DFT results

Q: What does r2SCAN give for cubic intermetallic Pt2NiAl (Fm-3m)?
A: The absorption of a small sphere in water (400 to 700 nm) is 15 μm²/μm³ and the absorption of a small sphere in water (700 to 1350 nm) is 7.2 μm²/μm³.